DFT results

beta-Si3N4 (P63/m), C on Si's site next to interstitial H, charge -1, Cs symmetry, local vibrational mode: the highest of 4 found about its light atoms, mainly a stretch of C-H by DFT-r2SCAN (remark: the defect has a further local mode, which wasn't calculated) → share of the mode's kinetic energy (on the defect's H) 0.92, share of the mode's kinetic energy (on the defect's C) 0.08, angle of the motion from the c axis (for the defect's H) 90 degrees